Computed values

1. rhombohedral Ge$_3$La$_2$S$_6$ [R3m]: HSE06 hybrid DFT computed energy gap 0.0 eV
2. tetragonal Sr$_2$NbO$_4$ [I4/mmm], under uniaxial strain of +1% in the [110] direction: HSEsol computed energy gap 0.0 eV